When BaSrCdAs2 (Cmc21) (on the lattice of BaSrMgAs2) is calculated with DD-PBE0, the calculated VBM–CBM gap is 1.11 eV. We ran optPBE-vdW on Pb5SrS6 (C2/m) (remark: doubtful) and found that its hole effective mass (harmonic mean over directions) is 0.405 mₑ. When ordered Hg0.25Cd0.75Se0.5Te0.5 (Amm2) is calculated with PET-MAD-S 1.6 (machine-learned potential), the bulk modulus is 42 GPa. We ran HSE06 on Y2Pt3PdZn2 (P3m1) and found that its calculated VBM–CBM gap is 0.00 eV.